Q: What does r²SCAN give for EuCu₂Ga₃ in P6/mmm?
A: The number of 4s electrons per gallium atom in filled states is 1.0, the occupied Ga 4s band centre relative to EF is -6.94 eV, the number of 4p electrons per gallium atom in filled states is 2.4 and the occupied Ga 4p band centre relative to EF is -3.52 eV.

Task: estimate the r2SCAN+U result for TaWO₅ in C2/c.
Answer: magnetization M 0.00 μ_B/atom

Task: estimate the r²SCAN result for TiTa₂Mn₃ in P4/mmm.
Answer: g(EF) 0.46 per eV per atom

Task: estimate the r²SCAN result for Ti₄Mo₂Si₃C₃ in C2/c.
Answer: average volume per atom 12.7 Å3/atom

Q: What does r²SCAN give for Ce₂W₂N₅H in Amm2?
A: The ρλ along the worst axis is 47.6 ×10⁻¹⁶ Ω m² and the current spin polarization is -53 %.

Task: estimate the r²SCAN result for RbLi₂Be₂H₇ in Pnma.
Answer: minimum Be–H interatomic distance 1.41 angstrom, minimum Li–H interatomic distance 1.81 angstrom and minimum Rb–H interatomic distance 2.81 angstrom

Q: What does r2SCAN+rVV10 give for K₂ThSnTe₄ in P2/m?
A: The K0 is 29 GPa.

Q: What does r2SCAN+rVV10 give for MgMn3Se4 in Pmn21?
A: The average QTAIM atomic volume of Mg is 6.8 Å3, the average QTAIM atomic volume of Mn is 15.2 Å3 and the average QTAIM atomic volume of Se is 37.0 Å3.